DFT results

Q: What does HSE06 ΔSCF on r²SCAN+rVV10 geometries give for a Sn atom (in C6H20HfN3O3Sn; bonded to 3 O and N, and to 2 O of the surface) of the adsorbed product of the step Sn-O-H* + Hf(NMe2)4 → Sn-O-Hf(NMe2)3* + HNMe2 (earlier: SnCl4 binds at O-H and loses Cl as HCl, then H2O replaces the grafted group's Cl with OH, releasing HCl (three times)) on (101) surface of α-cristobalite SiO₂ with a single-silanol density of 4.9 nm⁻² (areal coverage of 0.61 per square nanometer) (remark: not checked against measurements; the product may have lower forms; less sure, as electrons probably drifted into a level that the hole pulls down)?
A: The Sn 3d5/2 core-level shift with respect to Sn bound to 4 Cl atoms in gaseous SnCl₄ is -2.03 eV.